MoS2 (P63/mmc), 2H polytype, in tension along [10-10], other stresses relaxed
functional: optB88-vdW
true stress at 1% elongation: 1.91 GPa
true stress at 2.5% elongation: 4.60 GPa
true stress at 5% elongation: 8.60 GPa
true stress at 7.5% elongation: 12.0 GPa
true stress at 10% elongation: 15.0 GPa
true stress at 12.5% elongation: 17.5 GPa

Mo2C (Pbcn), ζ-Fe2N-type structure, axes a < c < b, in tension along [001], other stresses relaxed
functional: RPBE
true stress at 1% elongation: 3.61 GPa
true stress at 2.5% elongation: 8.72 GPa
true stress at 5% elongation: 16.3 GPa
true stress at 7.5% elongation: 22.7 GPa
true stress at 10% elongation: 27.6 GPa
true stress at 12.5% elongation: 31.0 GPa

TiAl3 (I4/mmm), D022 structure, in tension along [110], other stresses relaxed
functional: RPBE
true stress at 15% elongation: 17.8 GPa
true stress at 17.5% elongation: 18.2 GPa
true stress at 20% elongation: 17.7 GPa

ZnS (F-43m), in tension along [111], other stresses relaxed
functional: RPBE
true stress at 1% elongation: 1.05 GPa
true stress at 2.5% elongation: 2.59 GPa
true stress at 5% elongation: 4.99 GPa
true stress at 7.5% elongation: 7.04 GPa
true stress at 10% elongation: 8.44 GPa
true stress at 11.2% elongation: 8.62 GPa

AlTi2N (P6_3/mmc, hexagonal), MAX phase, uniaxial tension along [2-1-10], all other stress components relaxed
functional: r2SCAN meta-GGA
remark: past the first instability in r2SCAN
true stress at 20% elongation: 32.5 GPa
true stress at 22.5% elongation: 34.1 GPa
true stress at 25% elongation: 34.7 GPa
true stress at 26.2% elongation: 34.4 GPa

beryllium selenide (F-43m, cubic), stretched along [100], otherwise unconstrained
functional: DFT (PBEsol)
true stress at 1% elongation: 1.01 GPa
true stress at 2.5% elongation: 2.56 GPa
true stress at 5% elongation: 5.23 GPa
true stress at 7.5% elongation: 7.96 GPa
true stress at 10% elongation: 10.7 GPa
true stress at 12.5% elongation: 13.4 GPa

RuSi (Pm-3m), under a constant hydrostatic pressure of 4 GPa, in tension along [111], other stresses relaxed, stress and strain counted from the hydrostatic state
functional: r2SCAN meta-GGA
remark: past the first instability in r2SCAN
true stress at 25% elongation: 23.4 GPa
true stress at 27.5% elongation: 23.2 GPa
true stress at 30% elongation: 23.0 GPa
true stress at 32.5% elongation: 22.7 GPa

SiC (F-43m), in uniaxial strain normal to (100), lateral lattice held
functional: r2SCAN meta-GGA
true stress at 18% elongation: 64.0 GPa
true stress at 21% elongation: 72.1 GPa
true stress at 24% elongation: 79.3 GPa
true stress at 27% elongation: 85.5 GPa
true stress at 30% elongation: 90.8 GPa

barium fluoride (Fm-3m, cubic), CaF2-type, under uniaxial tensile stress along [110]
functional: r2SCAN meta-GGA
remark: past the first instability in r2SCAN
true stress at 17.5% elongation: 8.50 GPa
true stress at 20% elongation: 8.93 GPa
true stress at 22.5% elongation: 9.18 GPa
true stress at 25% elongation: 9.27 GPa
true stress at 27.5% elongation: 9.24 GPa
true stress at 30% elongation: 9.09 GPa

indium phosphide (F-43m, cubic), ordered alloy formed by replacing 1 out of every 8 P atoms with S, cell formula In8P7S, SG F-43m, charge 0, tensile axis [111], other σ_ij = 0
functional: DFT (PBEsol)
true stress at 1% elongation: 0.71 GPa
true stress at 2.5% elongation: 1.86 GPa
true stress at 5% elongation: 3.89 GPa
true stress at 7.5% elongation: 5.89 GPa
true stress at 10% elongation: 7.69 GPa
true stress at 12.5% elongation: 9.20 GPa

RuO2 (P42/mnm), rutile-type structure, in tension along [100], other stresses relaxed
functional: RPBE
true stress at 15% elongation: 24.4 GPa

ruthenium (P6_3/mmc, hexagonal), ordered alloy formed by replacing 1 out of every 16 Ru atoms with Be, cell formula Ru15Be, SG P-6m2, charge 0, tensile axis [0001], other σ_ij = 0
functional: RPBE
true stress at 1% elongation: 4.36 GPa
true stress at 2.5% elongation: 10.5 GPa
true stress at 5% elongation: 19.5 GPa
true stress at 7.5% elongation: 26.2 GPa
true stress at 10% elongation: 29.5 GPa
true stress at 12.5% elongation: 30.1 GPa